According to r²SCAN+rVV10//rev-vdW-DF2, the reaction Ru(C6H6)(chd)* + O* → Ru(chd)* + cyclo[CH(O)CHCHCHCHCH]* on Ru(0001) precovered with 5.0 O per nm² (1.59 nm² cell, chd: 1,3-cyclohexadiene) (remark: the same calculation in rev-vdW-DF2 missed its lab check on clean surfaces' barriers; only an estimate, as no saddle converged) has an activation barrier from the separately adsorbed reactants of 1.21 eV.
At the r²SCAN+rVV10 level, restructured low-cristobalite SiO2(101) carrying NH2, after uptake of 1.2 HF nm⁻² (cell area 1.63 nm²) (remark: from a provisional projection; the surface is metastable, as it has a lower form) shows a mean F-Si ICOHP (added F bonded to 1 Si) of -8.85 eV and a mean F-Si bond order ICOBI (added F bonded to 1 Si) of 0.65.
According to HSE, a Mg dopant on a Si site (Mg_{Si}) in 3C-silicon carbide (total spin moment of 1 μB in the -1 charge state and 0 μB in the -2 charge state) (remark: such values missed their lab check) has an emission width at 0 K (hole capture at charge -2) of 0.37 eV.
According to rev-vdW-DF2, the band of the wag of CH2 bonded to C and Zn (mixed with the rock of CH3 bonded to C; one mode per cell) at the reacting site after the step O-SiMe3* + ZnEt2 → O-ZnEt* + SiMe3Et (earlier: SiMe3(NMe2) binds at O-H and loses NMe2 as HNMe2) on hydroxylated α-Al2O3(0001) (15.3 bridging OH/nm²) (simulation cell of 1.4 nm²) (remark: such values missed their lab check in r2SCAN+rVV10; the product may have lower forms) has a harmonic wavenumber of 1163 cm-1.
According to RPBE on r²SCAN geometries, an K atom inserted into amorphous Cu50Ta50 (optimized from starting points in the largest free-volume pockets, avg. over sites) (remark: not checked against measurements; a learned potential made the glass) has a solution energy (against bulk K) of 4.29 eV and a solution energy at the easiest hop's saddle (against bulk K) of 5.62 eV.
At the LAK on r²SCAN geometries level, an O atom (bonded to 3 Ga; 2.55 Å from the defect) at an O vacancy holding one H (charge +1; as H on metal; the missing O was bonded to 3 Ga; nearest metals Ga at 2.0 Å, Ga at 2.1 Å, Ga at 2.2 Å, In at 3.5 Å and In at 3.7 Å) in amorphous In-Ga oxide (In:Ga = 1:5) (remark: such values missed their lab check; a learned potential made the glass) shows a quadrupole coupling C_Q of ¹⁷O of 4.38 MHz.
According to RPBE on r²SCAN geometries, vacancy-mediated migration of In in hexagonal zirconium diboride [P6/mmm, No. 191] (substitutional on the Zr site, paired with V_Zr) (remark: not checked against measurements; activation energies built on it missed their lab check) has a migration barrier (within the (001) plane) of 5.08 eV, a upper bound on the migration barrier (in all three dimensions) of 8.13 eV and a top of the highest hop in which the guest moves (above the lowest guest-vacancy pair) of 0.85 eV.
According to DD-r²SCAN, a pair made of an Y dopant on a Hf site and a H interstitial (Y_{Hf}–H_{i}) in ordered Hf0.5Zr0.5O2 [Pc, No. 7] (ordered alloy, lowest-energy configuration for each charge state) (remark: not checked against measurements) has a relaxation volume (charge +1, Fermi level at the valence band top) of 9.0 Å³ and a relaxation volume (charge +1, Fermi level at the conduction band bottom) of 11.2 Å³.
At the LAK on r²SCAN geometries level, an O atom (bonded to 1 In and 2 Zn; 1.71 Å from the defect) at interstitial H (charge +1; as a hydroxyl; nearest metals Zn at 2.5 Å, In at 2.6 Å, In at 2.6 Å, Zn at 2.7 Å and In at 2.8 Å) in amorphous oxide of In and Zn in the atomic ratio 2:1 (remark: such values missed their lab check; a learned potential made the glass) shows a quadrupole coupling C_Q of ¹⁷O of 4.42 MHz.
According to HISS, N_O with added H near the a-HfO2/a-In3GaZn2O8 interface (2.6 Å from interface 1 on the amorphous In3GaZn2O8 side) (remark: one site in one model; includes a wider rearrangement of the stack; its depth differs with its charge; the passivant doesn't stay bonded at the defect; a nearby site is lower; a lower state of another sort isn't counted; not checked against measurements) has a binding energy (positive if bound) relative to a free H atom (charge +5 before and after) of 3.19 eV, a binding energy (positive if bound) relative to a free H atom (Fermi level at the VBM of amorphous In3GaZn2O8) of 4.62 eV and a binding energy (positive if bound) relative to a free H atom (Fermi level at mid-gap of amorphous In3GaZn2O8) of 3.19 eV.
At the PBEsol on HSE06 geometries level, a pair made of a Mn dopant on a Ga site and a Sn dopant on a Ga site (Mn_{Ga}–Sn_{Ga}) in hexagonal gallium nitride (charge +1, spin 2, about C1 symmetry, nucleus: Ga with 4 N at 1.94 to 1.95 Å, 3.18 Å from the atom with the most spin) (remark: the sign means little, as η is near 1) shows a quadrupole coupling eQVzz/h of ⁶⁹Ga of -4.27 MHz.
At the HSE level, the V-for-Si substitution in the near-interface region of SiO2 on polar-oriented 4H-SiC (1.3 Å deep in 4H-SiC from interface 2, SiO2 on the (000-1) C face, 4-fold C-coordinated site) (remark: one site in one model; includes a wider rearrangement of the stack; not converged with the cell's size) shows an effective correlation energy U (charge -1) of 1.28 eV and an effective correlation energy U (charge -2) of -0.10 eV.
At the ωB97M-V/SMD//B3LYP-D4 with no outer waters level, the aqueous conversion of [Ce(C7H4O3)(H2O)6]⁺ (square antiprismatic, doublet, ligand bound by 1 carboxyl O and 1 phenolic O) to [Ce(C7H4O3)(H2O)5]⁺ (capped trigonal prismatic, doublet, ligand bound by 1 carboxyl O and 1 phenolic O) (balanced by liquid water; ligand, in any protonation state: salicylate) (remark: not checked against measurements) shows a standard Gibbs energy change at 25 °C of -0.2 kJ/mol.
According to HISS + one-dimensional multiphonon theory with HSE06 coupling, As on O's site in bixbyite In2O3 [Ia-3] (net spin 1 μB at charge +2 and 0 μB at charge +1) (remark: it has rearranged away from the named sites; one charge is never the lowest (negative U); other routes probably dominate; such values missed their lab check badly, and real capture can be far faster) has a direct multiphonon capture cross-section at 300 K (electron capture at charge +2) of 4.8e-16 cm².
According to HSE, an Au interstitial (Au_{i}) in zinc-blende boron nitride (remark: the guest may have taken a host atom's site) has a distance from the Au atom to its nearest neighbour, N (charge +2) of 1.92 Å, a distance from the Au atom to its nearest neighbour, N (charge +1) of 1.94 Å and a distance from the Au atom to its nearest neighbour, N (charge -1) of 1.93 Å.
According to HISS, an O vacancy with 2 N in place of 2 O beside it near the interface of amorphous Al2O3 on bixbyite In2O3(001) (0.0 Å inside the bixbyite In2O3 layer, measured from interface 1) (remark: one site in one model; involves a charge at which two N have bonded as N2 or its anion; includes a wider rearrangement of the stack; the same calculation in HSE06 missed its lab check) has a transition level above valence band of bixbyite In2O3 (+6/+4) of 1.68 eV.
According to DD-PBE0 on HSE06 geometries, a pair made of a C dopant on an O site and an In dopant on a Hf site (C_{O}–In_{Hf}) in monoclinic hafnium oxide [P21/c, No. 14] (charge 0, spin 1/2, on the O site with 3 Hf at a mean 2.08 Å, about C1 symmetry, nucleus: O with 4 Hf at 2.12 to 2.26 Å, 2.64 Å from the atom with the most spin) has an isotropic ¹⁷O hyperfine coupling a of -11.3 MHz, an axial ¹⁷O hyperfine coupling b (A∥ = a + 2b) of -3.14 MHz, a quadrupole coupling eQVzz/h of ¹⁷O of -0.85 MHz and a net spin on the atom (in its Voronoi cell) of 0.022 electrons.
According to binary-encounter-Bethe (BEB) theory on G0W0 levels//ωB97X-D3(BJ), gaseous Si(OMe)2(OtBu) (name: (tert-butoxo)dimethoxosilicon) (remark: this method missed its lab check) has a peak total electron-impact ionization cross section of 25.9 Å².
According to r²SCAN+rVV10, wurtzite ZnO with Y replacing Zn at the 180° domain wall on (21-30) (kinked IDB*, kink spacing 2½ cells, migrating by kink motion, charge state +1, one defect per 89 Å² of wall) has a shortest bond of Y (at its best place at the wall) of 2.12 Å, a Bader charge of Y (at its best place at the wall) of 2.17 e, a shortest bond of Y (in its preferred domain) of 2.13 Å and a Bader charge of Y (in its preferred domain) of 2.16 e.
At the r²SCAN level, the hydrogen–oxygen-vacancy complex in the vicinity of the Si(001)–HfO2 interface (located 6.5 Å into the amorphous HfO2 film from interface 1, the upper (001) silicon surface) (remark: one site in one model; shallow levels aren't counted) shows a stable charge across the gap of Si of 1 e.
According to r²SCAN, the recoil ejection of AlCl from the surface of surface obtained by adding 3.1 Cl atoms per nm² to bare Al(100) (kick along the outward normal to the group fragment of 1 Al and 1 Cl as a whole, which has 1 Al-Al and 2 Al-Cl bonds to the surface and whose Al lies 1.87 Å below the highest atom, 1.27 nm² cell at 0 K) (remark: this method missed its lab check on differences between elements' cohesive energies) has a frozen-atom removal energy (to take neutral fragment of 1 Al and 1 Cl far away with every atom frozen) of 3.01 eV.
According to r²SCAN + one-dimensional multiphonon theory with HSE06 coupling, an Os dopant on a Ga site (Os_{Ga}) in zinc-blende gallium phosphide (total spin moment of 0 μB in the +1 charge state and 1 μB in the 0 charge state) (remark: other routes probably dominate; such values missed their lab check badly, and real capture can be far faster) has a direct multiphonon capture cross-section at 300 K (hole capture at charge 0) of 4.8e-21 cm².
According to r²SCAN-D4/SMD//B3LYP-D4, the aqueous cleavage of the Si-O bond of SiF-O at a bridgehead of the cage Si(OSiH2O)3SiH (a cluster model of SiO2) by HF (3 further explicit waters, etchant at 1 mol/L, associative path) (remark: this method missed its lab check) has a Gibbs energy of the reactant complex relative to the separated reactants (25 °C) of 35.7 kJ/mol, a Gibbs energy of the first transition state relative to the separated reactants (Si-F forms and H transfer, 25 °C) of 53.1 kJ/mol, a Gibbs energy of the first intermediate relative to the separated reactants (adduct, 25 °C) of 33.9 kJ/mol, a Gibbs energy of the second intermediate relative to the separated reactants (adduct, 25 °C) of 37.0 kJ/mol, a Gibbs energy of the third transition state relative to the separated reactants (Si-O breaks, 25 °C) of 39.8 kJ/mol and a Gibbs energy of the product complex relative to the separated reactants (25 °C) of 7.8 kJ/mol.
According to r²SCAN+rVV10, a single N atom adsorbed on W(211) (remark: this method missed its lab check on barriers; the program warned about an electronic state; the slab's magnetism may be an artefact) has a hopping diffusion barrier in the easiest direction of 0.874 eV and a hopping diffusion barrier in the second easiest direction of 1.204 eV.
According to LAK on r²SCAN geometries, an O atom (bonded to 1 Ga and 3 Zn; 3.29 Å from the defect) at interstitial H (charge +1; as a hydroxyl; nearest metals Ga at 2.2 Å, Zn at 2.3 Å, Zn at 2.3 Å, Zn at 2.7 Å and Zn at 2.8 Å) in amorphous mixed oxide of indium, gallium and zinc in the atomic proportions 1:3:6 (remark: such values missed their lab check; a learned potential made the glass; includes a lasting rearrangement of the glass) has a quadrupole coupling C_Q of ¹⁷O of 5.20 MHz.
According to G0W0@ωB97X-D3(BJ)//ωB97X-D3(BJ), gaseous GaH(OMe)2 (name: hydridodimethoxogallium) has a binding energy of occupied level 1 (counted from the highest, with levels of like energy grouped) of 10.3 eV.
According to RPBE + transition-state theory with r²SCAN vibrations, the Ir adatom on fcc Ir(210) (ideal cut) (remark: the same calculation in r2SCAN missed its lab check; this ideal face wouldn't be stable in equilibrium) has a log10 of the defect's own diffusion coefficient in cm²/s at 300 °C (across [001]) of -15.3.
According to r²SCAN+rVV10, monolayer MoS2 with 8.6 × 10¹⁴ cm⁻² of adsorbed fluorine (cell area 1.40 nm²) (remark: a rebuilt layer, which a real surface needn't reach) has a number of broken back bonds in the cell of 8.
According to r²SCAN, an In atom (bonded to 5 O; 3.66 Å from the defect) at an O vacancy holding one H (charge -1; as H on metal; the missing O was bonded to 2 In and 1 Ga; nearest metals Ga at 1.9 Å, In at 2.2 Å, In at 2.3 Å, In at 3.0 Å and In at 3.6 Å) in amorphous oxide of In and Ga in the atomic ratio 2:1 (remark: such values missed their lab check, which had only other elements; a learned potential made the glass; it may ionize in a larger cell; metals trap two of the electrons, and in HSE06 such forms are almost never as stable as charge +1; includes a lasting rearrangement of the glass) has a quadrupole coupling C_Q of ¹¹⁵In of -273 MHz and a field-gradient asymmetry η of 0.79.
According to ωB97M-V//ωB97X-D3(BJ), the gas-phase dissociation Mn(NH2)(CO)3⁺ → Mn(CO)3 + NH2⁺ (remark: not checked against measurements; unsure, as CCSD(T) disagrees; the double hybrid and the other functionals disagree; a ground state's spin is unsure) has a dissociation energy at 0 K of 7.73 eV.
At the ωB97M-V/SMD//B3LYP-D4 level, the TS1 structure for attack of H3PO4 on Sn(OH)3-OSn(OH)3 (a molecular model of SnO2) leading to Sn–O cleavage in water (6 further explicit waters, etchant at 1 mol/L, a path on which the metal first binds the new group; at this point: Sn-O forms) shows a Sn-O Wiberg bond order (bond to the leaving group) of 0.48, an intrinsic atomic orbital charge on the central Sn of 1.98 e, an intrinsic atomic orbital charge on the leaving O of -0.84 e and a Sn-O Wiberg bond order (forming bond) of 0.05.
At the HSE level, a pair made of a Cl dopant on an O site and a Nb dopant on a Zr site (Cl_{O}–Nb_{Zr}) in m-zirconia (charge +1, spin 1/2, on the O site with 3 Zr at a mean 2.09 Å, about C1 symmetry, nucleus: Zr with 7 O at 2.05 to 2.26 Å, 3.48 Å from the atom with the most spin) (remark: hardly checked against measurements for such a metal; the isotropic part lacks core polarization) shows an axial ⁹¹Zr hyperfine coupling b (A∥ = a + 2b) of -0.60 MHz.